{"formula": "Nb4ZnSi", "sg": "P4/mcc", "xc": "PBEsol", "lowest optical phonon at the zone centre (negative if imaginary) [cm⁻¹]": 125.7}
{"formula": "Sc8As3Se4", "sg": "C2/m", "case": "gallium-for-arsenic substitution (GaAs) (site 2 of 2), site fraction 1/6", "xc": "r2SCAN", "substitution energy [eV]": 2.14}
{"formula": "V4CrIr5", "sg": "P4/mmm", "case": "(110) slab, 7.6 Å slab", "xc": "PBEsol", "density of states within about 0.2 eV of the Fermi level [states/eV per atom]": 1.260}
{"formula": "BaIn2O4", "sg": "Fd-3m", "xc": "r2SCAN+D4", "remark": "doubtful: it includes the strain energy of another functional's geometry", "energy of formation [eV/atom]": -2.18}
{"formula": "Tl2HgGeTe4", "sg": "I-42m", "case": "(100) slab, 4.2 Å slab", "xc": "N12", "theoretical smallest direct gap [eV]": 0.801}
{"formula": "Mn2NiGe", "sg": "P4/mmm", "case": "neutral manganese-on-germanium antisite (MnGe), 32 atoms/cell", "xc": "r2SCAN+rVV10", "density of states within about 0.4 eV of the Fermi level [states/eV per atom]": 0.636, "spin polarisation near the Fermi level [%]": -25.45, "net spin moment of the cell [μB]": 64.75, "largest spin moment on one atom [μB]": 3.765}
{"formula": "YI3 (yttrium triiodide)", "sg": "R-3", "case": "sheet, layer count 1", "xc": "rev-vdW-DF2", "electron affinity [eV]": 3.75}
{"formula": "LaPtGe3", "sg": "I4mm", "xc": "HSE06", "remark": "doubtful: it includes the strain energy of another functional's geometry", "energy of formation [eV/atom]": -0.85}
{"formula": "FeCo3Pt", "sg": "P21/m", "xc": "PBEsol", "theoretical band gap [eV]": 0.00}
{"formula": "HfVGe", "sg": "Fmmm", "xc": "optB88-vdW", "density of states within about 0.4 eV of the Fermi level [states/eV per atom]": 0.589}
{"formula": "Cs2SnCl4I2", "sg": "I4/mmm", "xc": "r2SCAN", "mean electron mass [m_e]": 0.44}
{"formula": "Ba2Ca2Cd2AsPBi2", "sg": "Cm", "xc": "HSE06", "energy of mixing from BaCaCdAsBi and BaCaCdPBi in the Cmc21 structure [meV/atom]": 0.839}
{"formula": "HgSnBi2", "case": "(11-20) film, approx. thickness: 9 Å, orientation: {110} (parent cubic basis)", "xc": "HSE06", "work function [eV]": 4.38}
{"formula": "TiCl2 (titanium(II) chloride)", "sg": "R3m", "xc": "r2SCAN+D3(BJ)", "remark": "doubtful", "hole mass (harmonic mean over directions) [m_e]": 1.340}
{"formula": "Th5Pb4", "sg": "P63/mcm", "case": "cadmium-for-lead substitution (CdPb) (8-fold site), site fraction 1/16", "xc": "PBEsol", "substitution energy [eV]": 0.57}
{"formula": "Ga2GeSe", "sg": "I-42d", "xc": "PBEsol", "density [g/cm³]": 5.062, "mean distance to the nearest neighbour [Å]": 2.463, "lattice constant a [Å]": 5.738, "lattice constant c [Å]": 11.60, "mean distance from Se to its 4 nearest neighbours [Å]": 2.560}